Calculated properties

1. triclinic O13 Sb2 Sn3 Zn2 in P-1, #2: DFT (r2SCAN) B<sub>0</sub> 152 GPa